Calculated properties

Task: estimate the r2SCAN molecular dynamics result for one impact of a neutral 56 eV Ar atom on graphite(0001) surface (incident along the normal, on a line that passes 0.70 Å from C at the top and 0.72 Å from C at the top, slab at 0 K, depths below the host's highest atom, negative above it) (remark: the total energy wasn't well conserved; one trajectory, not a mean).
Answer: E_kin of the projectile at 0.8 fs 56.02 eV, E_kin of the projectile at 4.7 fs 55.67 eV, E_kin of the projectile at 8.7 fs 52.86 eV, E_kin of the projectile at 13 fs 41.25 eV, E_kin of the projectile at 17 fs 23.40 eV and E_kin of the projectile at 18.2 fs 18.64 eV

Q: What does RPBE on rescaled PBEsol geometries give for the non-close-packed step running along [1-100] on the (0001) surface of Ti (P63/mmc, #194) (unreconstructed, one layer high, from the vicinal (11-24) surface with terraces 2.9 Å wide, mean of two alternating steps) (remark: such dipoles came out smaller than the few measured ones)?
A: The step dipole moment per repeat unit (positive when it reduces the work function) is 0.593 D.

Task: estimate the r2SCAN-D4//ωB97X-D3(BJ) result for the gas-phase dissociative electron attachment e⁻ + LaH(NHMe)2 → La(NHMe)2 + H⁻ (remark: not checked against measurements).
Answer: reaction threshold energy from thermochemistry at 0 K 2.15 eV

Q: What does r2SCAN+rVV10 give for a free-standing (112) slab of tetragonal (P42/nmc) HfO2 with 8 cation layers (indexed on a 3.6 × 3.6 × 5.2 Å cell, 2×1 cell, bare) (remark: not checked against measurements; it may have no barrier to the lower form; only metastable)?
A: The magnitude of the in-plane cation–anion polar displacement at the film center is 0.037 Å and the unsigned cation–anion polar displacement along the film normal at mid-thickness is 0.000 Å.

Q: What does r2SCAN on r2SCAN+rVV10 geometries give for a free-standing HfO2 slab (parent phase: polar orthorhombic Pca21, orientation: (001), cation layers: 6) (polar axis c, 1×2 cell, with 2 × (OH⁻ added on the positive face and H⁺ added on the negative face), doped with 1 Al for Hf and 1 F for O per 52 Å² cell, dopants in the outermost cation layer at the polarization's positive face) (remark: the same calculation in r2SCAN+rVV10 missed its lab check)?
A: The E(Al in the given layer) − E(Al at the film center) is -1.269 eV per Al.

Q: What does r2SCAN on HSE06 geometries give for a Ge-for-N substitution in β-Si3N4 (P63/m, #176) (charge -2, spin 1/2, on the N site with 3 Si at a mean 1.74 Å, about Cs symmetry, nucleus: Si with 4 N at 1.72 to 1.74 Å, 4.54 Å from the atom with the most spin) (remark: this charge is never the stable one; the isotropic part lacks core polarization)?
A: The ²⁹Si isotropic hf coupling (Axx + Ayy + Azz)/3 is -66.9 MHz and the anisotropic HF interaction constant b for ²⁹Si (defined by A∥ = a + 2b) is -3.74 MHz.

Task: estimate the CCSD(T)//ωB97X-D3(BJ) result for gaseous MoO(OMe) (name: methoxooxomolybdenum) (remark: not checked against measurements).
Answer: vertical ionisation energy (VIE) 7.81 eV, adiabatic ionisation potential (AIP) 7.72 eV, VEA 0.93 eV, adiabatic electron affinity EA_ad 1.03 eV and vertical detachment energy of the anion 1.02 eV

Task: estimate the r2SCAN result for an O atom (bonded to 3 In and 1 Zn; 2.63 Å from the defect) at an O vacancy (charge +2; the missing O was bonded to 3 In; nearest metals In at 2.2 Å, In at 2.5 Å, Ga at 2.7 Å, Zn at 2.7 Å and Zn at 2.8 Å) in amorphous indium gallium zinc oxide with an atomic ratio of In:Ga:Zn = 2:1:1 (remark: not checked against measurements; a learned potential made the glass; includes a lasting rearrangement of the glass; without the cell's charged background, about 0.2 eV higher per unit of positive charge; with the core hole its sign may differ).
Answer: ΔEB(O 1s, initial state) with respect to the pristine-film O average 0.37 eV and initial-state O 1s core-level shift (CLS) from the same atom's binding energy in the pristine structure 0.37 eV